DFT results

Crystal	Symmetry	Method	Logarithmic volume derivative of the magnetic moment	Bulk modulus of elasticity [GPa]
Ca2MnCrN4	Pmmn	r2SCAN	0.37	113